First-principles data

With r²SCAN, we obtain for AgScS₂ (silver scandium sulfide) [R3m] a net magnetic moment μ of 0.00 μ_B/atom.
Calculations on KBiMo₂O₈ (potassium bismuth molybdenum oxide) [I222] with r²SCAN yield a net magnetic moment μ of 0.00 μ_B/atom.
Calculations on AgSbSe₂ (silver antimony selenide) [R3̄m] with r²SCAN yield a net magnetic moment μ of 0.00 μ_B/atom.
Calculations on RbWSbO₆ [Ima2] with r²SCAN yield a net magnetic moment μ of 0.00 μ_B/atom.